niobium–gold neutral-atom pair in isolation, head-on impact, CM-frame energies, lowest electronic state obtained
functional: scalar-relativistic MP2
remark: not checked against measurements
closest-approach distance at 1 eV: 1.920 Å
closest-approach distance at 3 eV: 1.840 Å
closest-approach distance at 10 eV: 1.669 Å
closest-approach distance at 30 eV: 1.457 Å
closest-approach distance at 100 eV: 1.199 Å
closest-approach distance at 300 eV: 0.966 Å

an isolated pair of neutral C and Pt atoms, lowest electronic state found, head-on collision, by centre-of-mass energy
functional: scalar-relativistic ωB97M-V
remark: not checked against measurements; lacks spin-orbit coupling, which matters here
closest-approach distance at 1 eV: 1.291 Å
closest-approach distance at 3 eV: 1.256 Å
closest-approach distance at 10 eV: 1.169 Å
closest-approach distance at 30 eV: 1.033 Å
closest-approach distance at 100 eV: 0.840 Å

arsenic–rubidium neutral-atom pair in isolation, head-on impact, CM-frame energies, lowest electronic state obtained
functional: scalar-relativistic r2SCAN
remark: not checked against measurements
closest-approach distance at 1 eV: 2.269 Å
closest-approach distance at 3 eV: 2.014 Å
closest-approach distance at 10 eV: 1.696 Å
closest-approach distance at 30 eV: 1.414 Å
closest-approach distance at 100 eV: 1.109 Å
closest-approach distance at 300 eV: 0.844 Å

phosphorus–krypton neutral-atom pair in isolation, head-on impact, CM-frame energies, lowest electronic state obtained
functional: scalar-relativistic r2SCAN
remark: not checked against measurements
closest-approach distance at 1 eV: 2.545 Å
closest-approach distance at 3 eV: 1.996 Å
closest-approach distance at 10 eV: 1.619 Å
closest-approach distance at 30 eV: 1.337 Å
closest-approach distance at 100 eV: 1.033 Å
closest-approach distance at 300 eV: 0.750 Å